Simulation summary

According to DFT-r2SCAN, intermetallic HfCu4Zn4 (I4/mmm) has an interband ε2 at 0.5 eV of 63, an interband ε2 at 0.75 eV of 40, an interband ε2 at 1 eV of 35, an interband ε2 at 1.25 eV of 39, an interband ε2 at 1.5 eV of 27 and an interband ε2 at 2 eV of 23.